Calculated properties

Calculations on HgAlSe (#187) with r2SCAN+rVV10 yield a mean atomic volume of 27 A^3/atom.

Calculations on Na<sub>4</sub>Sr<sub>2</sub>SiP<sub>4</sub> (#9) with r2SCAN shifted to the HSE06 gap yield a long-wavelength refractive index of 2.54, an optical permittivity ε<sub>opt</sub> of 6.43, a refractive index n (λ = 589 nm) of 2.89, a long-wavelength Δn of 0.045, a birefringence (λ = 589 nm) of 0.097 and a direct optical absorption onset E<sub>onset</sub> at 1 μm⁻¹ of 1.85 eV.

Calculations on Cs<sub>5</sub>Ce<sub>2</sub>Cl<sub>12</sub> (#12) with r2SCAN+U yield a mean atomic volume of 36 A^3/atom.

Calculations on PaCo<sub>2</sub>Ni (#123) with r2SCAN yield a reflectance at 450 nm of 57 %, a reflectance at 550 nm of 53 %, a reflectance at 633 nm of 51 % and a reflectance at 650 nm of 51 %.

Calculations on Cs<sub>6</sub>Po<sub>2</sub>O (#164) with r2SCAN+rVV10 yield an electric field gradient (EFG) V<sub>zz</sub> at oxygen nuclei of 1.59 ×10²¹ V/m², an O quadrupolar asymmetry parameter η<sub>Q</sub> of 0.00, an absolute value of eQV_zz/h at the oxygen nucleus of 0.983 MHz and a highest ν<sub>NQR</sub>(O) of 0.295 MHz.

With r2SCAN, we obtain for Ba<sub>3</sub>NbO<sub>6</sub> (#1) an elastic tensor component C<sub>44</sub> of 40.5 GPa, an elastic tensor component C<sub>55</sub> of 36.9 GPa, an elastic tensor component C<sub>66</sub> of 36.5 GPa, an elastic tensor component C<sub>14</sub> of 1.3 GPa, an elastic tensor component C<sub>15</sub> of 2.2 GPa and an elastic tensor component C<sub>16</sub> of 5.0 GPa.

With r2SCAN, we obtain for K2LiInMo3O12 (P21) a shear modulus G of 20.9 GPa, a tensile modulus of 53.3 GPa, a negative ratio of transverse to axial strain of 0.27, a D<sub>calc</sub> of 3.57 g/cc, an incompressibility K of 37.6 GPa and a universal elastic anisotropy (A<sub>U</sub>) of 0.72.

Calculations on BaYCl<sub>5</sub> (#15) with r2SCAN+rVV10 yield a 5p-projected electron count per Ba site in the occupied bands of 6.0, an occupied Ba 5p band centre relative to the VBM of -11.01 eV, a 4d-projected electron count per Y site in the occupied bands of 1.6, a 3p-projected electron count per Cl site in the occupied bands of 5.6 and an occupied Cl 3p band centre relative to the VBM of -1.50 eV.

With r2SCAN+U, we obtain for KMn(SO<sub>4</sub>)<sub>2</sub> (#12) a hole effective mass along the a axis of 3.2 mₑ and a hole mass along the b-axis of 8.2 mₑ.

Calculations on Rb<sub>2</sub>SrCr<sub>2</sub>O<sub>8</sub> (#166) with r2SCAN yield a bulk modulus B<sub>0</sub> of 43 GPa.

Calculations on MgBeB<sub>14</sub> (#74) with r2SCAN yield an a-axis electron effective mass of 0.33 mₑ, an electron effective mass m<sub>e</sub>* along the b direction of 0.41 mₑ and an electron effective mass along c of 2.7 mₑ.

With r2SCAN+rVV10, we obtain for CH<sub>5</sub>NTeZn (#61) an in-plane effective electron mass m*<sub>e</sub>,∥ of 0.33 mₑ, an electron DOS mass m<sub>de</sub> of 1.3 mₑ, a N<sub>c</sub> at 300 K of 3.5e+19 per cm³, a gap to the next-higher conduction band of 0.00 eV, a hole mass of 1.5 mₑ and an in-plane hole effective mass of 0.99 mₑ.

With r2SCAN, we obtain for Ca2Ag4Zn3In (P-4m2) an electric field gradient (EFG) V<sub>zz</sub> at calcium nuclei of 1.29 ×10²¹ V/m², a Ca quadrupolar asymmetry parameter η<sub>Q</sub> of 0.12, an absolute value of eQV_zz/h at the calcium nucleus of 1.27 MHz, a highest ν<sub>NQR</sub>(Ca) of 0.272 MHz, an electric field gradient (EFG) V<sub>zz</sub> at indium nuclei of -8.83 ×10²¹ V/m² and an In quadrupolar asymmetry parameter η<sub>Q</sub> of 0.00.

Calculations on NbV2B (Cmcm) with r2SCAN yield a mean Bader effective charge Q<sub>B</sub> of Nb of 0.59 e, a mean Bader effective charge Q<sub>B</sub> of V of 0.56 e and a mean Bader effective charge Q<sub>B</sub> of B of -1.71 e.

With r2SCAN+U, we obtain for Ba<sub>2</sub>FeV<sub>2</sub>O<sub>8</sub>(OH) (#11) a heat of formation of -2.6 eV/atom.

Calculations on MgHfPt<sub>4</sub>Si<sub>2</sub> (#38) with r2SCAN yield a Hf 5d PDOS at E<sub>F</sub> (states/eV/Hf atom) of 0.34, a Pt 5d PDOS at E<sub>F</sub> (states/eV/Pt atom) of 0.13 and a Si 3p PDOS at E<sub>F</sub> (states/eV/Si atom) of 0.26.